First-principles data

We ran hybrid DFT (HSE06) on Zn-site Cu (Cu(Zn)) in BeZnS2 [I-42d] (1 in 8) (remark: doubtful: it includes the strain energy of another functional's geometry) and found that its energy of substitution is 2.20 eV.
We ran vdW-DF3-opt1 on Nb substituting for Bi in La2BiO2 [I4/mmm] (1 in 5) (remark: doubtful: it includes the strain energy of another functional's geometry) and found that its energy of substitution is 5.23 eV.
We ran DFT (PBEsol) on Ta-site Zn (Zn(Ta)) in beta-TaNO (1 in 8) and found that its energy of substitution is 7.87 eV.
When Cd-site In (In(Cd)) (site 1 of 2) in Cd2Zn2Se3Te [R3m] (1 in 8) is calculated with DFT (PBEsol), the energy of substitution is 0.79 eV.
We ran SevenNet-l3i5 (machine-learned potential) on Sc-site Lu (Lu(Sc)) in ScCo4Sb2 [P4_2/mnm] (1 in 4) and found that its energy of substitution is 0.02 eV.
We ran BEEF-vdW on Si substituting for Ga in Mg3Ru3Ga2B [P31m] (1 in 6) (remark: doubtful: it includes the strain energy of another functional's geometry) and found that its energy of substitution is -0.31 eV.
When O-site F (F(O)) (next to 1 Bi) in La6BiO12 [R-3] (1 in 24) is calculated with DFT (PBEsol), the energy of substitution is -3.05 eV.
We ran mBEEF on Ca-site La (La(Ca)) (4-fold site) in Ca4PdN2 [Cmcm] (1 in 16) (remark: doubtful: it includes the strain energy of another functional's geometry) and found that its energy of substitution is -1.13 eV.
We ran PET-OMat-S (machine-learned potential) on Si-site Al (Al(Si)) (site 1 of 4) in Ge5Si7 [P-4m2] (1 in 28) and found that its energy of substitution is 0.29 eV.
When Ru-site Co (Co(Ru)) in Nb6RuAu [Pm-3] (1 in 4) is calculated with DFT (r2SCAN), the energy of substitution is 1.17 eV.
When Y-site La (La(Y)) (next to 2 Pt, 1 S and 3 Se) in Y4PtSe2S [P2/m] (1 in 16) is calculated with mBEEF (remark: doubtful: it includes the strain energy of another functional's geometry), the energy of substitution is -0.13 eV.
When Cu substituting for Zn in Mg6IrZn [I4/mmm] (1 in 9) is calculated with DFT (r2SCAN), the energy of substitution is -0.03 eV.
When Se substituting for Te (site 1 of 2) in CdZn3S2Te2 [P3m1] (1 in 8) is calculated with DFT-LDA (remark: doubtful: it includes the strain energy of another functional's geometry), the energy of substitution is -0.59 eV.
When Fe-site Os (Os(Fe)) in Hf4FePt [P4/mcc] (1 in 4) is calculated with hybrid DFT (HSE06), the energy of substitution is -1.97 eV.
We ran DFT-LDA on Zn substituting for Mg in MgGa2 [I4/mmm] (1 in 9) (remark: doubtful: it includes the strain energy of another functional's geometry) and found that its energy of substitution is 0.34 eV.
When P-site Ge (Ge(P)) (next to 1 Al, 2 Ga and 1 In) in InGa4Al3P8 [P-42m] (1 in 16) is calculated with hybrid DFT (HSE06) (remark: doubtful: it includes the strain energy of another functional's geometry), the energy of substitution is 2.09 eV.